Simulation summary

amorphous HfO2 with 6.7 OH per nm², reaction [C4H10O3Si]H* + HfCl4 → [C4H10O3Si]HfCl3* + HCl at a full inhibitor layer of butyltrihydroxysilane (bound by Si(nBu)(OH)3 + OH* → SiC4H11O3* + H2O; 4.2 per nm²), less one molecule per cell,, 1.19 nm² cell, gas at 10 Pa; transition-state theory on r2SCAN+rVV10 (remark: not checked against measurements; an unconfirmed saddle; one patch of a glass that a learned potential made; the reference layer relaxed to a lower form; with estimated vibrations); log₁₀ of the net reaction rate per surface site (s⁻¹) at 150 °C, side reactions ignored -2.5; log₁₀ of the net reaction rate per surface site (s⁻¹) at 250 °C, side reactions ignored 0.6; log₁₀ of the net reaction rate per surface site (s⁻¹) at 350 °C, side reactions ignored 2.2
bare Cu(111), reaction Ru(tmm)(CO)3 → Ru(tmm)(CO)2* + CO* (Ru(tmm)(CO)3 = tricarbonyl(trimethylenemethane)ruthenium) at a full inhibitor layer of 1,3-diisopropylimidazol-2-ylidene (bound by IiPr → IiPr*; 1.3 per nm²), 1.48 nm² cell, gas at 10 Pa; transition-state theory on rev-vdW-DF2//r2SCAN+rVV10 (remark: not checked against measurements; from a constrained structure, not a true saddle; the inhibitors move aside, over an unknown barrier; the product can fall back, so it assumes a further step that takes 1 s; the top may be a constrained point on the way into the layer; with estimated vibrations); log₁₀ of the net reaction rate per surface site (s⁻¹) at 150 °C, side reactions ignored -12.8; log₁₀ of the net reaction rate per surface site (s⁻¹) at 250 °C, side reactions ignored -12.9; log₁₀ of the net reaction rate per surface site (s⁻¹) at 350 °C, side reactions ignored -12.9
clean Ru(0001), reaction C2H3O2* → C2H3O* + O* at a full inhibitor layer of acetic acid (bound by AcOH → C2H3O2* + ½ H2; 7.6 per nm²), slab cell with a surface area of 1.57 nm²; transition-state theory on rev-vdW-DF2//r2SCAN+rVV10 (remark: r2SCAN+rVV10 missed its lab check on layers' densities and losses; faster ways of decomposing weren't searched; other bonds change too; the product can fall back, so it assumes a further step that takes 1 s; the products may lie far above their lowest places; with estimated vibrations); log₁₀ of the net reaction rate per surface site (s⁻¹) at 150 °C, side reactions ignored -22.9; log₁₀ of the net reaction rate per surface site (s⁻¹) at 250 °C, side reactions ignored -18.6; log₁₀ of the net reaction rate per surface site (s⁻¹) at 350 °C, side reactions ignored -15.6; log₁₀ of the net reaction rate per surface site (s⁻¹) at 450 °C, side reactions ignored -13.5
bare W(110), reaction HfCl4 → HfCl4* (between the inhibitors) at a full inhibitor layer of (dimethylamino)trimethylsilane (bound by SiMe3(NMe2) → SiC5H14N* + ½ H2; 2.0 per nm²), 1.48 nm² cell, gas at 10 Pa; transition-state theory on r2SCAN+rVV10 (remark: not checked against measurements; from a constrained structure, not a true saddle; the inhibitors move aside, over an unknown barrier; the top may be a constrained point on the way into the layer; with estimated vibrations); log₁₀ of the net reaction rate per surface site (s⁻¹) at 250 °C, side reactions ignored -0.3; log₁₀ of the net reaction rate per surface site (s⁻¹) at 350 °C, side reactions ignored -0.4
Cl-terminated α-cristobalite SiO2(101) (4.9 Cl/nm²), reaction MoCl5 → MoCl4(Cl)* + Cl* (in which the surface's Si-Cl bond parts, with what it took from the surface in brackets), cell footprint 1.63 nm², gas pressure set to 10 Pa; transition-state theory on r2SCAN+rVV10 (remark: this method missed its lab check on sticking probabilities; the product can fall back, so it assumes a further step that takes 1 s); log₁₀ of the net reaction rate per surface site (s⁻¹) at 150 °C, side reactions ignored -14.2; log₁₀ of the net reaction rate per surface site (s⁻¹) at 250 °C, side reactions ignored -11.8; log₁₀ of the net reaction rate per surface site (s⁻¹) at 350 °C, side reactions ignored -10.6; log₁₀ of the net reaction rate per surface site (s⁻¹) at 450 °C, side reactions ignored -10.7
clean TiN(100), reaction [C4H9S]* + GaCl3 → Cl* + [C4H9S]GaCl2 at a full inhibitor layer of butanethiol (bound by BuSH → C4H9S* + ½ H2; 5.6 per nm²), cell footprint 1.78 nm², gas pressure set to 10 Pa; transition-state theory on r2SCAN+rVV10 (remark: not checked against measurements; from a constrained structure, not a true saddle; in the adsorbed product the ligand only bridges to the surface; other bonds change too; the reference layer relaxed to a lower form; the top may be a constrained point on the way into the layer; with estimated vibrations); log₁₀ of the net reaction rate per surface site (s⁻¹) at 150 °C, side reactions ignored -13.7; log₁₀ of the net reaction rate per surface site (s⁻¹) at 250 °C, side reactions ignored -11.1; log₁₀ of the net reaction rate per surface site (s⁻¹) at 350 °C, side reactions ignored -9.4
clean NiAl(110), reaction BuSH → SBu* + H* (by S-H scission; BuSH = butanethiol), cell footprint 0.92 nm², gas pressure set to 10 Pa; transition-state theory on optB88-vdW//r2SCAN+rVV10 (remark: r2SCAN+rVV10 missed its lab check on sticking probabilities; an unconfirmed saddle; assumes that the H is carried off; with estimated vibrations); log₁₀ of the net reaction rate per surface site (s⁻¹) at 150 °C, side reactions ignored 4.4; log₁₀ of the net reaction rate per surface site (s⁻¹) at 250 °C, side reactions ignored 4.2; log₁₀ of the net reaction rate per surface site (s⁻¹) at 350 °C, side reactions ignored 3.7; log₁₀ of the net reaction rate per surface site (s⁻¹) at 450 °C, side reactions ignored 3.2
Mo(110)-(2×1)-O (0.5 ML, threefold hollow sites), reaction Ru(tmm)(CO)3 → Ru(tmm)(CO)2* + CO* (Ru(tmm)(CO)3 = tricarbonyl(trimethylenemethane)ruthenium) at a full inhibitor layer of (dimethylamino)trimethylsilane (bound by SiMe3(NMe2) → SiC3H9* + C2H6N*; 1.1 per nm²), less one molecule per cell,, cell footprint 1.82 nm², gas pressure set to 10 Pa; transition-state theory on r2SCAN+rVV10 (remark: not checked against measurements; the product can fall back, so it assumes a further step that takes 1 s; with estimated vibrations); log₁₀ of the net reaction rate per surface site (s⁻¹) at 150 °C, side reactions ignored -1.3; log₁₀ of the net reaction rate per surface site (s⁻¹) at 250 °C, side reactions ignored -4.0; log₁₀ of the net reaction rate per surface site (s⁻¹) at 350 °C, side reactions ignored -5.8
clean c-TaN(100), distorted, reaction butanal → C4H7O* + H* (by C-H scission, on the surface's metal atoms), cell footprint 1.54 nm², gas pressure set to 10 Pa; transition-state theory on optB88-vdW//r2SCAN+rVV10 (remark: r2SCAN+rVV10 missed its lab check on sticking probabilities; a bond of the adsorbed molecule is much longer than in the gas; a lower path may exist; a structure isn't fully relaxed; assumes that the H is carried off; its electronic state is in doubt; the ideal slab's distortion is peculiar to this cell; with estimated vibrations); log₁₀ of the net reaction rate per surface site (s⁻¹) at 150 °C, side reactions ignored 0.3; log₁₀ of the net reaction rate per surface site (s⁻¹) at 250 °C, side reactions ignored 2.9; log₁₀ of the net reaction rate per surface site (s⁻¹) at 350 °C, side reactions ignored 4.2; log₁₀ of the net reaction rate per surface site (s⁻¹) at 450 °C, side reactions ignored 4.4
Si(110), with one H on each top Si atom, reaction Si-H* + Si3H8 → Si-SiH3* + SiH3(SiH3), 1.25 nm² cell, gas at 10 Pa; transition-state theory on HSE06-D3(BJ)//r2SCAN+rVV10 (remark: r2SCAN+rVV10 missed its lab check on sticking probabilities); log₁₀ of the net reaction rate per surface site (s⁻¹) at 150 °C, side reactions ignored -23.0; log₁₀ of the net reaction rate per surface site (s⁻¹) at 250 °C, side reactions ignored -18.7; log₁₀ of the net reaction rate per surface site (s⁻¹) at 350 °C, side reactions ignored -15.8; log₁₀ of the net reaction rate per surface site (s⁻¹) at 450 °C, side reactions ignored -13.6
hydroxylated hexagonal La2O3(0001), with 10.0 OH per nm², reaction [C4H9S]* + Hf(NMe2)4 → NMe2* + [C4H9S]Hf(NMe2)3 (Hf(NMe2)4 = tetrakis(dimethylamido)hafnium) at a full inhibitor layer of butanethiol (bound by BuSH + OH* → C4H9S* + H2O; 5.8 per nm²), less one molecule per cell,, 1.20 nm² cell, gas at 10 Pa; transition-state theory on rev-vdW-DF2//r2SCAN+rVV10 (remark: not checked against measurements; from a constrained structure, not a true saddle; other bonds change too; the final products' energy is unknown; the slab has a lower form; the surface has many forms, and lower ones may exist; with estimated vibrations); log₁₀ of the net reaction rate per surface site (s⁻¹) at 150 °C, side reactions ignored -55.0; log₁₀ of the net reaction rate per surface site (s⁻¹) at 250 °C, side reactions ignored -46.0; log₁₀ of the net reaction rate per surface site (s⁻¹) at 350 °C, side reactions ignored -39.9
amorphous Al2O3 with 7.2 OH per nm², reaction O-H* + GaCl3 → O-GaCl2* + HCl at a full inhibitor layer of aniline (bound by aniline + OH* → C6H6N* + H2O; 4.5 per nm²), 1.11 nm² cell, gas at 10 Pa; transition-state theory on optB88-vdW//r2SCAN+rVV10 (remark: not checked against measurements; from a constrained structure, not a true saddle; one patch of a glass that a learned potential made; the slab has a lower form; the top may be a constrained point on the way into the layer; with estimated vibrations); log₁₀ of the net reaction rate per surface site (s⁻¹) at 150 °C, side reactions ignored -14.5; log₁₀ of the net reaction rate per surface site (s⁻¹) at 250 °C, side reactions ignored -12.1; log₁₀ of the net reaction rate per surface site (s⁻¹) at 350 °C, side reactions ignored -10.5
wz-CoO(0001) with 5.7 bridging OH nm⁻², as a model of the native oxide on cobalt, reaction MoCl5 → MoCl4* + Cl* at a full inhibitor layer of butylphosphonic acid (bound by BuPO3H2 → PC4H10O3* + H*; 2.8 per nm²), less one molecule per cell,, cell footprint 1.40 nm², gas pressure set to 10 Pa; transition-state theory on r2SCAN+rVV10 (remark: not checked against measurements; a surface atom is drawn up, over an unknown barrier; from a constrained structure, not a true saddle; in the adsorbed product the ligand only bridges to the surface; its electronic state is in doubt; the product can fall back, so it assumes a further step that takes 1 s; with estimated vibrations); log₁₀ of the net reaction rate per surface site (s⁻¹) at 250 °C, side reactions ignored 2.7; log₁₀ of the net reaction rate per surface site (s⁻¹) at 400 °C, side reactions ignored 2.2; log₁₀ of the net reaction rate per surface site (s⁻¹) at 550 °C, side reactions ignored 1.8
(0001) facet of wurtzite-type ZnO bearing 5.6 bridging hydroxyl (OH) groups per square nanometer, reaction O-H* + HfCp(NMe2)3 → O-Hf(C5H5)(NMe2)2* + HNMe2 (HfCp(NMe2)3 = (cyclopentadienyl)tris(dimethylamido)hafnium), cell footprint 1.08 nm², gas pressure set to 10 Pa; transition-state theory on optB88-vdW//r2SCAN+rVV10 (remark: r2SCAN+rVV10 missed its lab check on sticking probabilities; a lower path may exist; a lower, reacted state exists; includes a rearrangement of the surface; other bonds change too; the adsorbed molecule has a nearly broken bond; the polar slab has an unscreened field); log₁₀ of the net reaction rate per surface site (s⁻¹) at 150 °C, side reactions ignored 4.1; log₁₀ of the net reaction rate per surface site (s⁻¹) at 250 °C, side reactions ignored 4.1; log₁₀ of the net reaction rate per surface site (s⁻¹) at 350 °C, side reactions ignored 4.0; log₁₀ of the net reaction rate per surface site (s⁻¹) at 450 °C, side reactions ignored 4.0
OH-terminated a-MoO3 (4.1 OH/nm²) as a model for molybdenum native oxide, reaction Hf(NMe2)4 → Hf(NMe2)3* + NMe2* (Hf(NMe2)4 = tetrakis(dimethylamido)hafnium) at a full inhibitor layer of bis(dimethylamino)dimethylsilane (bound by SiMe2(NMe2)2 + H* → SiC4H12N* + C2H7N; 2.0 per nm²), less one molecule per cell,, cell footprint 1.46 nm², gas pressure set to 10 Pa; transition-state theory on r2SCAN+rVV10 (remark: not checked against measurements; from a constrained structure, not a true saddle; in the adsorbed product the ligand only bridges to the surface; no saddle was found; one patch of a glass that a learned potential made; the product can fall back, so it assumes a further step that takes 1 s; with estimated vibrations); log₁₀ of the net reaction rate per surface site (s⁻¹) at 150 °C, side reactions ignored -2.8; log₁₀ of the net reaction rate per surface site (s⁻¹) at 250 °C, side reactions ignored -2.2; log₁₀ of the net reaction rate per surface site (s⁻¹) at 350 °C, side reactions ignored -2.3
clean Ta(110), reaction Ru(tmm)(CO)3 → C7H5O3Ru* + H* (by C-H scission; Ru(tmm)(CO)3 = tricarbonyl(trimethylenemethane)ruthenium), cell footprint 1.23 nm², gas pressure set to 10 Pa; transition-state theory on r2SCAN+rVV10 (remark: this method missed its lab check on sticking probabilities; the adsorbed molecule has a nearly broken bond); log₁₀ of the net reaction rate per surface site (s⁻¹) at 150 °C, side reactions ignored 4.2; log₁₀ of the net reaction rate per surface site (s⁻¹) at 250 °C, side reactions ignored 4.2; log₁₀ of the net reaction rate per surface site (s⁻¹) at 350 °C, side reactions ignored 4.1; log₁₀ of the net reaction rate per surface site (s⁻¹) at 450 °C, side reactions ignored 4.1